the reaction Rh(C2H4)2(acac)* → Rh(CH3C(O)CHC(CH2)O)(C2H4)2* + H* on Rh(111) precovered with 10.2 Si per nm² (1.57 nm² cell, acac: acetylacetonate) was studied in RPBE//rev-vdW-DF2 (remark: the surface itself rearranges), where its energy of the transition state relative to the gas-phase reactant equals -0.31 eV.
Within r2SCAN+rVV10, a loss peak (mostly the O-H stretch of hydrogen-bonded OH bonded to Si) in the infrared difference spectrum (after less before, reacting groups only, field normal to the surface, 20 cm-1 line width) of the step O-HfCl2(OH)* + H2O → O-HfCl(OH)2* + HCl (earlier: HfCl4 binds at O-H and loses Cl as HCl, then H2O replaces the grafted group's Cl with OH, releasing HCl) on low-cristobalite SiO2(101) (single-silanol coverage: 4.9 nm⁻²) (1.6 nm² cell) (remark: such values missed their lab check in r2SCAN+rVV10; the product may have lower forms) is found to have a harmonic wavenumber of 3408 cm-1.
Within r2SCAN ΔSCF on r2SCAN+rVV10 geometries, a Cl atom (bonded to 2 Ga of the surface) of reacted SiMe3Cl (split into C3H9Si (on O) and Cl (on Ga)) on clean (010) surface of β-Ga2O3 (coverage 0.73 per nm²) (remark: its lab check passed, but had no case like this; the surface is metastable, as it has a lower form; other products may be lower) is found to have a core-level Cl 2p3/2 binding energy (from the vacuum level of the adsorbate-free surface, calibrated to one measured line) of 205.37 eV.
Within r2SCAN on HSE06 geometries, the (Ta_Hf–Si_Hf) defect complex in HZO (Pc) (polar orthorhombic phase, Hf and Zr in alternate (001) planes, charge 0, spin 1/2, about C1 symmetry, nucleus: O with 1 Ta at 2.10 Å, 2 Zr at 2.15 to 2.20 Å and 1 Hf at 2.26 Å, 2.1 Å from the atom with the most spin) (remark: this charge is never the stable one; the sign means little, as η is near 1) is found to have a quadrupole coupling eQVzz/h of ¹⁷O of 0.80 MHz.
Within HISS, Ga on Hf's site near the interface of amorphous HfO2 on amorphous In3GaZn2O8 (2.0 Å into the amorphous HfO2 from interface 2, at a site bonded to 7 O, Fermi level at the VBM of amorphous In3GaZn2O8, against α-Ga and hcp Hf) (remark: one site in one model; a hybrid's energy for a metal is a doubtful reference; not checked against measurements) is found to have a formation energy (charge +1) of 5.76 eV, a formation energy (charge 0) of 8.12 eV and a formation energy (charge -1) of 9.46 eV.
Within LAK on r2SCAN geometries, an O atom (bonded to 2 In and 2 Ga; 3.83 Å from the defect) at interstitial H (charge +1; as a hydroxyl; nearest metals Ga at 2.4 Å, Ga at 2.6 Å, In at 2.7 Å, Ga at 2.8 Å and Ga at 3.0 Å) in amorphous mixed oxide of indium, gallium and zinc in the atomic proportions 2:3:1 (remark: such values missed their lab check; a learned potential made the glass) is found to have a quadrupole coupling C_Q of ¹⁷O of 2.65 MHz.
Within PBE0-D3(BJ)//ωB97X-D3(BJ), the gas-phase dissociative ionization e⁻ + Ru(NH2)(hfac)(CO)2 → Ru(hfac)(CO)2⁺ + NH2 + 2 e⁻ (hfac: hexafluoroacetylacetonato) (remark: not checked against measurements) is found to have a thermochemical threshold energy at 0 K of 10.57 eV.
The (In_Hf–Al_Hf) defect complex in monoclinic hafnium oxide (P2_1/c) (charge -1, spin 1/2, about C1 symmetry, nucleus: Hf with 7 O at 2.03 to 2.28 Å, 3.68 Å from the atom with the most spin) was studied in DFT-HSE06 (remark: this charge is never the stable one; the isotropic part lacks core polarization), where its isotropic ¹⁷⁷Hf hyperfine coupling a equals -3.72 MHz and its axial ¹⁷⁷Hf hyperfine coupling b (A∥ = a + 2b) equals 0.95 MHz.
Within rev-vdW-DF2 with HSE06 band edges, the point defect Pt_Te in paratellurite (tellurium dioxide) (with the pure elements as reservoirs) (remark: not checked against measurements) is found to have a formation energy with Fermi level in mid gap of 2.86 eV and a most stable charge with Fermi level in mid gap of -2 e.
The point defect Pd_B in cubic boron phosphide was studied in DFT-HSE06 (remark: less sure for a partly filled d or f shell; a charge may not be stable), where its transition level above valence band (+2/+1) equals 0.00 eV and its transition level below conduction band (+2/+1) equals 1.96 eV.
a near-interface Si vacancy at nitrided SiO2 on the polar faces of 4H-SiC (1.3 Å into the 4H-SiC from interface 2, the C face, (000-1), of 4H-SiC against nitrided SiO2, at a site bonded to 2 C + 2 N) was studied in TASK (remark: one site in one model; shallow levels aren't counted; the defect moves or rebonds away from this site; includes a wider rearrangement of the stack), where its stable charge with the Fermi level at the VBM of 4H-SiC equals 2 e and its stable charge with the Fermi level at the CBM of 4H-SiC equals -3 e.
Within rev-vdW-DF2, an ordered monolayer of the phosphonic acid C6H6F9O3P (R-PO(OH)2 → RPO3H* + ½ H2, R = 1H,1H,2H,2H-perfluorohexyl) on bare Co(0001) substrate (3.81 molecules per nm², 2 per cell) (remark: this kind of calculation missed its lab check) is found to have a monolayer thickness (from the uncoated surface's top atom to the molecules', not counting H) of 10.6 Å.
An N atom (bonded to 1 Si at 1.74 Å, 1 Al at 2.00 Å and 2 Ga at 2.02 to 2.05 Å; bonded to the added Si; 1.3 Å into the Al0.25Ga0.75N from the interface at the metal face (0001) of Al0.25Ga0.75N) at a Ga dangling bond (backed by three N) with Si in place of the Ga (charge +2; 1.6 Å into the Al0.25Ga0.75N from the interface at the metal face (0001) of Al0.25Ga0.75N) in a stack of SiO2 on the polar planes of Al0.25Ga0.75N was studied in PBEsol ΔSCF on HSE06 geometries (remark: atoms' shifts narrowly missed their lab check; one small model of the interface), where its core-level N 1s binding-energy shift (relative to the mean line inside the Al0.25Ga0.75N without the defect) equals 1.34 eV, its initial-state part of the N 1s shift (relative to the mean line inside the Al0.25Ga0.75N without the defect) equals 1.17 eV and its final-state (screening) part of the N 1s shift (relative to the mean line inside the Al0.25Ga0.75N without the defect) equals 0.17 eV.
An ordered monolayer of the carboxylic acid C7H5F9O2 (R-COOH → RCOO* + H*, R = 1H,1H,2H,2H-perfluorohexyl, H* on a surface anion) on clean α-Al2O3(0001) surface (2.56 molecules per nm², 1 per cell) was studied in rev-vdW-DF2 (remark: this kind of calculation missed its lab check; such tilts were far too large; includes a rearrangement of the surface), where its tilt of the tails from the surface normal equals 64 degrees.
SiH2I2* dissociation to SiH2I* + I* on the Ru/Si termination of CsCl-type RuSi(110), F-precovered at 12.3 nm⁻² (0.97 nm² cell) was studied in r2SCAN+rVV10//rev-vdW-DF2 (remark: the same calculation in rev-vdW-DF2 missed its lab check on clean surfaces' barriers; the layer has a lower arrangement that the search missed; the surface itself rearranges; counts from the reactant's rearranged layer; the top may be too high, as its layer is in a higher form than the reactant's; may include a further rebuilding of the surface; only an estimate, as no saddle converged; further bonds break past the saddle), where its energy of the transition state relative to the gas-phase reactant equals 0.72 eV.
Within r2SCAN+rVV10, the etch step *Zr + *NH2 + HF(g) → *Zr-F + NH3(g) (HF turning NH2 into NH3; once the site has reacted with 2 HF) on bare ZrN(100) (1.36 nm² cell) (remark: not checked against measurements) is found to have an adsorption energy before reaction (negative if bound) of -0.95 eV, a reaction energy (from the separated reactants to the separated products) of -0.43 eV and a reaction energy (from the separated reactants to the adsorbed products, before desorption) of -2.18 eV.